{"formula": "Mo3Au", "sg": "Fm-3m", "xc": "DFT-PBE", "remark": "doubtful: the cell and its end members may not have kept one structure", "alloy formation energy referenced to the Im-3m phases of molybdenum and gold [meV/atom]": 424.8}